Computed values

Ga7SeN8 (space group Cm), middle pair by HSE -> minimum distance between the two selenium atoms 3.845 angstrom
elpasolite caesium sodium bismuth chloride, I substituting for Cl (I_Cl), substituted fraction x = 1/18 by LDA -> substitution energy E_sub 0.91 eV
YRhAl₄Ge₂ (space group R3̄m, #166), neutral missing Ge atom (v_Ge), pure-element reservoirs, 32-atom supercell by LDA (remark: doubtful: it includes the strain energy of another functional's geometry) -> defect formation enthalpy ΔHf 2.33 eV
LiFeAl₂O₆(010) surface (space group C2/m, #12), 12.6 Å thick film by r2SCAN+rVV10 (remark: not the ground state) -> electron affinity (EA) 5.43 eV
Cu₆Zn₅Al (space group Cmmm, #65) by HSE -> calculated energy band gap 0.00 eV
V₅Mo₄Rh(101) surface (space group P4/mmm, #123), 11.9 Å thick film by MS-B86bl (remark: doubtful: it includes the strain energy of another functional's geometry) -> surface formation energy 3.15 J m⁻²
TiNiGeSi (space group Pmn21), (100) surface, 3.8 Å film by PBEsol+DMFT -> maximum PM-phase persistent d-shell moment 0.182 μB, largest instantaneous d-shell magnetic moment 1.637 μB, quasiparticle mass enhancement 1.232
Sc₂MnPt₉ (space group P4/mmm, #123), neutral missing Pt atom (v_Pt) (site 4 of 4), pure-element reservoirs, 24-atom supercell by LDA (remark: doubtful: it includes the strain energy of another functional's geometry) -> defect formation enthalpy ΔHf 2.33 eV
Au₅Ag₆Sn (space group Immm, #71), neutral antisite Au on the Ag sublattice (Au_Ag) (next to 4 Ag, 6 Au and 2 Sn), pure-element reservoirs, 36-atom supercell by r²SCAN -> defect formation enthalpy ΔHf 0.02 eV
LaZn3N3 (space group P63/mmc), neutral Zn vacancy (3-fold site), 42-atom cell by r²SCAN (remark: doubtful: the moment doesn't fit the electron count, so bands are partly filled on this k-mesh) -> total magnetization of the cell 1.752 μB, largest local magnetic moment (spin contribution) 0.378 μB
Mg₃Al₁₃ (space group Amm2, #38), neutral missing Al atom (v_Al) (site 7 of 7), 32-atom supercell, Mg-rich conditions by HSE (remark: doubtful: it includes the strain energy of another functional's geometry) -> defect formation enthalpy ΔHf 0.88 eV
Ag2Bi2O2SSe (space group P4mm) by EV93 -> calculated widest band gap in the vicinity of the Fermi level 0.874 eV, calculated E_LUMO − E_HOMO 0.874 eV